Task: estimate the RPBE on rescaled r2SCAN geometries result for a substrate-free layer, 0.78 nm thick, parallel to the (110) plane of TaN [Fm-3m] (5-atomic-layer-thick film).
Answer: DOS at E_F 0.451 states/(eV atom)